With r²SCAN+rVV10, we obtain for an Ar interstitial defect (Ar_i) in galena (lead(II) sulfide) (space group Fm-3m) a nearest-neighbour Ar–Pb distance, charge state 0 of 2.91 angstrom.